Crystal & Space group & System & Method & Result & observed \\
\hline
Sb4Se3Te3 & P2/m & sheet, 1 layer & r²SCAN+rVV10 & ionization energy 5.2 eV & - \\
VN(110) slab & F-43m, No. 216 & film 4.6 angstroms in thickness & LDA & work function Φ 4.6 eV & VN (Fm-3m): work function = 3.56 eV \\
alpha-Sr2VO4 & I4/mmm & Fe substituting for V, 1 in 5 & r²SCAN+rVV10 & density of states within about 0.4 eV of the Fermi energy 0.192 states/eV per atom; spin polarization around the Fermi energy 76.60 %; M_tot per cell 7.717 μB; maximum spin magnetic moment on a single atom 3.826 μB & - \\
ZrSnS4 & P2/m & sheet, 1 layer & PBE+D3(BJ) & cleaving energy 0.4 J/m^2 & - \\